crystal  space group  theory  result
monoclinic palladium molybdenum oxide PdMoO4  C2/c  r2SCAN+U  theoretical Eg (direct) 1.93 eV
monoclinic TlGe2PH4Cl6  P21  HSE06  theoretical Eg (direct) 4.14 eV
trigonal indium tungsten oxide In2WO6  P321  r2SCANh  theoretical Eg (direct) 4.06 eV; calculated density 7.73 g/cm^3
HgCdAs4  F222  HSE06  theoretical Eg (direct) 1.02 eV; theoretical band gap with SOC 0.22 eV